According to r2SCAN meta-GGA, Li3Cd2In3 (space group Immm) has a formation energy of -0.26 eV/atom.